HISS+SOC predicts that CuHfSn in F-43m has a volume of 19 Å³/atom.
vdW-DF3-opt2 gives HfN₄Ta₂Zr in Pmm2 a computed band gap of 0.0 eV.